Formula & Space group & System & experiment & Functional & Remark & Highest spin moment of any atom [μB] \\
\hline
Ta2TiVO8 & Cm & - & - & HSE06 & - & 1.548 \\
wurtzite AlN & - & neutral aluminum self-interstitial, +1% biaxial strain in the (0001) plane, 36-atom supercell & - & PBE & - & 0.484 \\
CoFe7N2 & P4/mmm & - & - & HSE06 & - & 3.171 \\
BaAgBi & P6_3/mmc & neutral hydrogen interstitial, calculated in a cell of 24 atoms & - & HSEsol & - & 0.085 \\
NiZn & - & (110) film, about 8 Å thick, with Pt for the outermost Zn & - & PBE & - & 0.207 \\
rutile SnO2 & P4_2/mnm & nitrogen incorporated on the oxygen sublattice, biaxial ε∥ = +2% on (001), doping level 1/16 & - & PBEsol & doubtful & 0.580 \\
ε-FeSi(001) surface & - & 8.8 Å thick film & - & r2SCAN & - & 2.542 \\
ZrMo2O8 & - & niobium incorporated on the molybdenum sublattice in a sheet, with 25% niobium & - & PBEsol & doubtful: the cells may differ in a second way, such as a distortion that only some of them made, so their differences needn't come from the stated change & 0.603 \\
YHoN2 & P4/mmm & - & - & HSEsol & - & 3.972 \\
GaAl2PAs2 & P3m1 & neutral arsenic vacancy (next to 3 Al and 1 Ga), +1.5% biaxial strain in the (0001) plane of the ordered structure, 24-atom supercell & - & r2SCAN & - & 0.071 \\
CdH2O2 & - & nitrogen incorporated on the oxygen sublattice in a sheet, 1 out of 14 & - & LDA & - & 0.682 \\
TiCl3 & - & 2D form & - & RPBE & - & 0.888 \\
VCr2AlO6 & R3 & - & - & PBE & not the ground state & 2.437 \\
TiBrCl(100) surface & P4/nmm & 4.4 Å thick film & - & LDA & - & 1.408 \\
CdCl2-type NiCl2 & - & - & ordered moment 2.11 μB (CdCl2 type, for Ni) & LDA & - & 1.389 \\
NiCu2 & - & (010)-cut slab, approximately 7 Å thick, with Ag on the outermost Cu sites & - & PBEsol & - & 0.000 \\